Computed values

At the SCAN level, Fe6CoPt (space group Amm2, orthorhombic) shows a net magnetization of 2.38 μB/atom.
At the DFT (PBEsol) level, K2TlCrF6 (space group Fm-3m, cubic) shows a net magnetization of 0.30 μB/atom.
At the revTPSS level, CoCu (space group P6_3/mmc, hexagonal) ((0001)-plane biaxial strain: +1%) shows a net magnetization of 0.80 μB/atom.
At the mBJ level, Li2Cr3TeO8 (space group R-3m, rhombohedral) shows a net magnetization of 0.57 μB/atom.